Simulation summary

At the TASK level, a Si dangling bond (backed by two Si and one Ge, a centre of the Pb family) near the interface of SiO2 on fully strained Si0.5Ge0.5(001) (a∥ = a_Si) (0.9 Å into the Si0.5Ge0.5 from interface 1) (remark: one site in one model; shallow levels aren't counted) shows a stable charge state at the VBM of Si0.5Ge0.5 of 0.00 e and a favored charge state under n-type-limit conditions, EF = EC of Si0.5Ge0.5 of -1 e.